manganese copper nickel oxide MnCu4Ni3O8 (space group R-3m, #166); PBE+U; calculated lowest unoccupied minus highest occupied band energy on the Brillouin-zone sampling grid (can exceed the band gap, 0 if smaller than 0.1 eV): 0.00 eV
intermetallic SrNi4Sn2 (space group I4/mcm, #140); DFT (PBE); calculated lowest unoccupied minus highest occupied band energy on the Brillouin-zone sampling grid (can exceed the band gap, 0 if smaller than 0.1 eV): 0.00 eV
CsCrSiO4 (space group Pnma); r2SCAN meta-GGA; calculated lowest unoccupied minus highest occupied band energy on the Brillouin-zone sampling grid (can exceed the band gap, 0 if smaller than 0.1 eV): 0.80 eV
Ba2Mg2FeF10 (space group C2/m); PBE+U; calculated lowest unoccupied minus highest occupied band energy on the Brillouin-zone sampling grid (can exceed the band gap, 0 if smaller than 0.1 eV): 4.17 eV
TmRe2Fe10 (space group Immm); DFT (PBE) (remark: 4f levels left out); calculated lowest unoccupied minus highest occupied band energy on the Brillouin-zone sampling grid (can exceed the band gap, 0 if smaller than 0.1 eV): 0.00 eV
rubidium iron tungsten oxide RbFeW2O8 (space group P-3m1, #164); PBE+U; calculated lowest unoccupied minus highest occupied band energy on the Brillouin-zone sampling grid (can exceed the band gap, 0 if smaller than 0.1 eV): 2.79 eV
Rb2K2Mn3O5 (space group P-1); PBE+U; calculated lowest unoccupied minus highest occupied band energy on the Brillouin-zone sampling grid (can exceed the band gap, 0 if smaller than 0.1 eV): 1.08 eV
nickel titanium vanadium oxide Ni2TiVO6 (space group R3, #146); r2SCAN meta-GGA; calculated lowest unoccupied minus highest occupied band energy on the Brillouin-zone sampling grid (can exceed the band gap, 0 if smaller than 0.1 eV): 0.00 eV
intermetallic YMn4Sn8 (space group I4/mmm, #139); DFT (PBE); calculated lowest unoccupied minus highest occupied band energy on the Brillouin-zone sampling grid (can exceed the band gap, 0 if smaller than 0.1 eV): 0.00 eV
BaCr2F10 (space group Fmm2); PBE+U; calculated lowest unoccupied minus highest occupied band energy on the Brillouin-zone sampling grid (can exceed the band gap, 0 if smaller than 0.1 eV): 1.87 eV
rubidium potassium chromium fluoride RbK3Cr2F12 (space group P-4m2, #115); PBE+U; calculated lowest unoccupied minus highest occupied band energy on the Brillouin-zone sampling grid (can exceed the band gap, 0 if smaller than 0.1 eV): 1.91 eV
Cr1 O6 Rb1 S2 (space group P6_3mc, #186); r2SCAN meta-GGA; calculated lowest unoccupied minus highest occupied band energy on the Brillouin-zone sampling grid (can exceed the band gap, 0 if smaller than 0.1 eV): 2.34 eV
neodymium cobalt gallium selenide Nd3CoGaSe7 (space group P6_3, #173); DFT (PBE) (remark: 4f levels left out); calculated lowest unoccupied minus highest occupied band energy on the Brillouin-zone sampling grid (can exceed the band gap, 0 if smaller than 0.1 eV): 0.00 eV
lanthanum titanium vanadium oxide La4TiV2O12 (space group P1, #1); PBE+U; calculated lowest unoccupied minus highest occupied band energy on the Brillouin-zone sampling grid (can exceed the band gap, 0 if smaller than 0.1 eV): 1.60 eV
intermetallic DyMnAl3 (space group P4/mmm, #123); DFT (PBE) (remark: 4f levels left out); calculated lowest unoccupied minus highest occupied band energy on the Brillouin-zone sampling grid (can exceed the band gap, 0 if smaller than 0.1 eV): 0.00 eV
intermetallic MgLu4Ni (space group F-43m, #216); DFT (PBE); calculated lowest unoccupied minus highest occupied band energy on the Brillouin-zone sampling grid (can exceed the band gap, 0 if smaller than 0.1 eV): 0.00 eV
potassium manganese zirconium fluoride KMnZrF7 (space group Cmcm, #63); PBE+U; calculated lowest unoccupied minus highest occupied band energy on the Brillouin-zone sampling grid (can exceed the band gap, 0 if smaller than 0.1 eV): 4.63 eV
barium niobium manganese oxide BaNbMn4O8 (space group P4/m, #83); PBE+U; calculated lowest unoccupied minus highest occupied band energy on the Brillouin-zone sampling grid (can exceed the band gap, 0 if smaller than 0.1 eV): 0.00 eV
Mn1 O9 P2 Zn2 (space group I4cm, #108); r2SCAN meta-GGA; calculated lowest unoccupied minus highest occupied band energy on the Brillouin-zone sampling grid (can exceed the band gap, 0 if smaller than 0.1 eV): 0.10 eV
Cd2MnFeF10 (space group P21/c); PBE+U; calculated lowest unoccupied minus highest occupied band energy on the Brillouin-zone sampling grid (can exceed the band gap, 0 if smaller than 0.1 eV): 2.20 eV
Lu5Fe2C7 (space group Cmmm); DFT (PBE); calculated lowest unoccupied minus highest occupied band energy on the Brillouin-zone sampling grid (can exceed the band gap, 0 if smaller than 0.1 eV): 0.00 eV
yttrium cobalt fluoride YCo2F8 (space group I-42m, #121); PBE+U; calculated lowest unoccupied minus highest occupied band energy on the Brillouin-zone sampling grid (can exceed the band gap, 0 if smaller than 0.1 eV): 0.00 eV
Na2Fe2O3F2 (space group C2/m); r2SCAN meta-GGA; calculated lowest unoccupied minus highest occupied band energy on the Brillouin-zone sampling grid (can exceed the band gap, 0 if smaller than 0.1 eV): 2.25 eV
thulium cobalt phosphide TmCoP (space group Pnma, #62); DFT (PBE) (remark: 4f levels left out); calculated lowest unoccupied minus highest occupied band energy on the Brillouin-zone sampling grid (can exceed the band gap, 0 if smaller than 0.1 eV): 0.00 eV
Ge3 La2 Ni4 P1 (space group P4mm, #99); DFT (PBE); calculated lowest unoccupied minus highest occupied band energy on the Brillouin-zone sampling grid (can exceed the band gap, 0 if smaller than 0.1 eV): 0.00 eV
Nb6Ni16Ge7 (space group Fm-3m); DFT (PBE); calculated lowest unoccupied minus highest occupied band energy on the Brillouin-zone sampling grid (can exceed the band gap, 0 if smaller than 0.1 eV): 0.00 eV
NiTi2O5 (space group Cmcm); r2SCAN meta-GGA; calculated lowest unoccupied minus highest occupied band energy on the Brillouin-zone sampling grid (can exceed the band gap, 0 if smaller than 0.1 eV): 1.58 eV
lithium calcium vanadium oxide LiCa3VO6 (space group R-3c, #167); r2SCAN meta-GGA; calculated lowest unoccupied minus highest occupied band energy on the Brillouin-zone sampling grid (can exceed the band gap, 0 if smaller than 0.1 eV): 2.01 eV
ScCrO3 (space group Pnma); r2SCAN meta-GGA; calculated lowest unoccupied minus highest occupied band energy on the Brillouin-zone sampling grid (can exceed the band gap, 0 if smaller than 0.1 eV): 2.09 eV
Mg3NiCr8O16 (space group Cm); PBE+U; calculated lowest unoccupied minus highest occupied band energy on the Brillouin-zone sampling grid (can exceed the band gap, 0 if smaller than 0.1 eV): 2.91 eV
tetragonal scheelite BiVO4 (space group I41/a); PBE+U; calculated lowest unoccupied minus highest occupied band energy on the Brillouin-zone sampling grid (can exceed the band gap, 0 if smaller than 0.1 eV): 2.35 eV
intermetallic MnRu15Al4 (space group P4/mmm, #123); DFT (PBE); calculated lowest unoccupied minus highest occupied band energy on the Brillouin-zone sampling grid (can exceed the band gap, 0 if smaller than 0.1 eV): 0.00 eV